compound  symmetry  system  theory  remark  E_f [eV]
orthorhombic NbRu₃O₈  Cmmm  neutral V_Ru (site 2 of 2), 24-atom cell, μ_i = μ_i(pure element)  PET-OMAD-S (machine-learned potential)  -  2.46
Cd5Se4Te  Cm  neutral Se vacancy (site 4 of 4), 30-atom cell, from the pure elements  PW91  doubtful: it includes the strain energy of another functional's geometry  2.76
Al3BP4  Cm  neutral Al vacancy (site 1 of 3), 32-atom cell, from the pure elements  PET-OMat-S (machine-learned potential)  doubtful: the cell, or its vacuum, may be too small for this result  2.92
orthorhombic AgCu₅Sn₂  Pmm2  neutral V_Sn (site 1 of 2), 32-atom cell, μ_i = μ_i(pure element)  DFT (PBEsol)  -  1.78